| Crystal | Case | Theory | Remark | Result |
|---|---|---|---|---|
| otherwise H-covered Si(001)-(2×1) with SB steps (nonrebonded) | reaction AsH2* + H* → AsH* + H2(g) (elimination from an adsorbed fragment; the group's H leaves with the other site's H, and its As atom bonds to that site) at two neighbouring atoms of a step's edge (Si-AsH2 and Si-H), 4.73 nm² simulation cell | transition-state theory on HSE06-D3(BJ)//r2SCAN+rVV10 | not checked against measurements | log10(k/s⁻¹) from the start of the reaction path at 400 °C -1.0; log10(k/s⁻¹) from the start of the reaction path at 600 °C 2.4; log10(k/s⁻¹) from the start of the reaction path at 800 °C 4.6; log10(k/s⁻¹) from the start of the reaction path at 1000 °C 6.1 |
| low-cristobalite SiO2(101) with 4.9 single silanol groups per square nanometre | reaction O-MoOCl3* + H2O → O-MoCl3(OH)2* (addition across a double bond; following O-H* + MoOCl4 → O-MoOCl3* + HCl; the grafted Mo is bonded to one O of the surface), 1.63 nm² simulation cell | transition-state theory on HSE06-D3(BJ)//r2SCAN+rVV10 | not checked against measurements; a higher saddle may lie on the way | log10 of the surface reaction rate constant in s⁻¹, starting from the adsorbed state, at 300 °C -3.1; log10 of the surface reaction rate constant in s⁻¹, starting from the adsorbed state, at 400 °C -0.8 |
| Si0.5Ge0.5(100) 2×1 with a single H bonded to each dimer atom | etch step (*Ge)2(*SiH)GeH + HF(g) + HF(g) → (*Ge)2(*SiH)GeF + HF(g) + H2(g) (HF replacing H, with a second HF as the proton's relay), in-plane supercell area: 1.22 nm2 | transition-state theory on r2SCAN+rVV10 | this method missed its lab check on barriers; one random arrangement of the alloy | log10 of the surface reaction rate constant in s⁻¹ at 25 °C, from the adsorbed state -4.4; log10 of the surface reaction rate constant in s⁻¹ at 250 °C, from the adsorbed state 2.4; log10 of the surface reaction rate constant in s⁻¹ at 600 °C, from the adsorbed state 6.0 |